DFT results

With DD-r²SCAN, we obtain for a substitutional magnesium dopant in c-Si (spin state with total moment 3 μB for defect charge +1 and 2 μB for defect charge 0) (remark: the spin is unsure; such values missed their lab check) an emission FWHM at 0 K for electron capture in charge state +1 of 0.14 eV.
Calculations on the zirconium-vacancy pair (Zr(Hf)–V(O)) in monoclinic HfO₂ in P2₁/c (O site with 3 Hf ligands, mean bond length 2.08 Å, net spin moment 0 μB when the charge is +2 and 1 μB when it is +1) with HSE06 (remark: the host also self-traps holes; such values missed their lab check) yield an emission FWHM at 0 K for hole capture in charge state +1 of 0.52 eV.
With HISS, we obtain for a manganese-on-lanthanum substitution in hexagonal La₂O₃ in P-3m1 (spin state with total moment 2 μB for defect charge +4 and 1 μB for defect charge +3) (remark: the spin is unsure; may be a broken-symmetry spin state; such values missed their lab check) an emission FWHM at 0 K for electron capture in charge state +4 of 0.47 eV.
With HISS, we obtain for a substitutional tantalum dopant in alpha-Ge (spin state with total moment 1 μB for defect charge 0 and 2 μB for defect charge -1) (remark: such values missed their lab check) an emission FWHM at 0 K for electron capture in charge state 0 of 0.06 eV and an emission FWHM at 0 K for hole capture in charge state -1 of 0.06 eV.
Calculations on Re on Si's site in β-Si3N4 in P63/m (net spin 1 μB at charge -4 and 2 μB at charge -5, in a metastable form at charge -4) with r2SCAN (remark: one charge is never the lowest (negative U); a lower electronic state was found; an unsure charge correction; such values missed their lab check) yield an emission FWHM at 0 K for hole capture in charge state -5 of 0.47 eV.
Calculations on a mercury-on-silicon substitution in 4H-SiC in P6₃mc (Si_h site, net magnetic moment 2 μB when the charge is 0 and 1 μB when it is -1) with HSE06 (remark: such values missed their lab check) yield an emission FWHM at 0 K for hole capture in charge state -1 of 0.30 eV.
Calculations on a vacancy on the oxygen sublattice in m-ZrO₂ (at the O site with 3 Zr neighbors (average distance 2.09 Å), spin moment 1 μB in the +1 charge state and 0 μB in the 0 charge state, with the 0 charge state in a metastable structure) with r2SCAN (remark: the host also self-traps holes; such values missed their lab check) yield an emission FWHM at 0 K for hole capture in charge state 0 of 0.49 eV.
Calculations on vanadium in an interstitial position in zinc-blende Si₀.₅Ge₀.₅ (ordered alloy, total magnetic moment 3 μB for q = +2 and 4 μB for q = +1) with DD-r²SCAN (remark: such values missed their lab check) yield an emission FWHM at 0 K for electron capture in charge state +2 of 0.04 eV and an emission FWHM at 0 K for hole capture in charge state +1 of 0.04 eV.
With HISS, we obtain for a rhodium-on-gallium substitution in wurtzite GaN in P6₃mc (spin state with total moment 0 μB for defect charge +2 and 1 μB for defect charge +1) (remark: such values missed their lab check) an emission FWHM at 0 K for electron capture in charge state +2 of 0.49 eV.
Calculations on Cr on Ga's site in InGaZnO4 in P2/m (with its cations ordered, net spin 2 μB at charge +1 and 3 μB at charge 0) with HSE06 (remark: such values missed their lab check) yield an emission FWHM at 0 K for hole capture in charge state 0 of 0.52 eV.
With HISS, we obtain for gold in an interstitial position in alpha-Al₂O₃ (spin state with total moment 0 μB for defect charge +5 and 1 μB for defect charge +4) (remark: the same atoms are lower as another defect; one charge is never the lowest (negative U); an unsure charge correction; such values missed their lab check) an emission FWHM at 0 K for electron capture in charge state +5 of 0.87 eV.
Calculations on As on Si's site in alpha-quartz SiO2 in P3221 (net spin 1 μB at charge 0 and 0 μB at charge -1) with r2SCAN (remark: one charge is never the lowest (negative U); such values missed their lab check) yield an emission FWHM at 0 K for electron capture in charge state 0 of 0.70 eV and an emission FWHM at 0 K for hole capture in charge state -1 of 0.63 eV.